First-principles data

The (10-10) surface of MgLiP [P-62m] (22.7 Å film) was studied in PBEsol, where its CBM depth below vacuum equals 3.62 eV.